formula  functional  calculated energy gap [eV]
anti-CdI2-type dititanium oxide  PBEsol+U  0.00